Simulation summary

crystal; space group; functional; result
BaRu2AsP; I4mm; SOGGA; N(E) within ~0.2 eV of EF 0.335 states/eV per atom
Ta5W; P4/mmm; DFT-PBEsol; "N(E) within ~0.2 eV of EF 1.126 states/eV per atom; direction-averaged Drude plasma frequency 7.668 eV; ab-plane unscreened plasma frequency 8.266 eV; c-axis Drude plasma frequency 6.302 eV; (ρλ)_avg over directions 5.307 10⁻¹⁶ Ω m²; basal-plane ρλ 4.493 10⁻¹⁶ Ω m²"